Calculated properties

r2SCAN+rVV10 predicts that an yttrium substitutional on antimony (Y_Sb) in orthorhombic antimony triselenide (Wyckoff 4c, CN = 6 (Se), d_avg = 2.95 Å) has a nearest-neighbour Y–Se distance, charge state +2 of 2.86 angstrom, an off-center distance of the Y dopant, charge state +2 of 0.71 angstrom, a nearest-neighbour Y–Se distance, charge state 0 of 2.88 angstrom, an off-center distance of the Y dopant, charge state 0 of 0.39 angstrom, a nearest-neighbour Y–Se distance, charge state -2 of 2.85 angstrom and an off-center distance of the Y dopant, charge state -2 of 0.41 angstrom.